formula & system & functional & remark & quadrupole coupling C_Q of ⁷¹Ga [MHz] & field-gradient asymmetry η \\
\hline
amorphous ternary oxide containing gallium and zinc in a mole ratio of 2 to 1 & Ga atom (neighbours O at 1.86, 1.88 and 1.94 Å; H at 1.56 Å; nearest metal Ga at 3.13 Å; 1.56 Å from the defect) at an O vacancy holding one H (charge -1; as H on metal; the missing O was bonded to 3 Ga; nearest metals Ga at 1.5 Å, Ga at 1.7 Å, Ga at 2.1 Å, Zn at 3.6 Å and Ga at 3.6 Å) & r2SCAN meta-GGA & such values missed their lab check; a learned potential made the glass; metals trap two of the electrons & 29.0 & 0.87 \\
amorphous ternary oxide containing gallium and zinc in a mole ratio of 5 to 1 & Ga atom (bonded to 5 O at 1.86 to 2.00 Å), melt-quench model no. 3, without defects & r2SCAN meta-GGA & such values missed their lab check; a learned potential made the glass & 21.3 & 0.81 \\